Computed values

amorphous InGaZnO4, Zn atom (bonded to 4 O; 3.37 Å from the defect) at an O vacancy holding one H (charge +1; as H on metal; the missing O was bonded to 1 Ga and 2 Zn; nearest metals Zn at 1.9 Å, Zn at 2.1 Å, Ga at 2.1 Å, Zn at 2.8 Å and In at 3.3 Å)
functional: r2SCAN
remark: not checked against measurements; a learned potential made the glass; includes a lasting rearrangement of the glass; without the cell's charged background, about 0.2 eV higher per unit of positive charge; with the core hole its sign may differ
initial-state Zn 1s binding-energy shift (relative to its element's mean in the defect-free film): -0.16 eV
initial-state Zn 1s binding-energy shift (relative to the same atom without the defect): -0.17 eV